With DFT-PBEsol, we obtain for MoRuN2 (space group P-3m1) (remark: doubtful: it includes the strain energy of another functional's geometry) an energy per atom referenced to the Cmc21 atomic arrangement of 25.64 meV atom⁻¹.

Calculations on AlTaO4 (space group P1) with DFT-HSE06 (remark: doubtful: it includes the strain energy of another functional's geometry) yield an energy per atom referenced to the Cmc21 atomic arrangement of -150.2 meV atom⁻¹.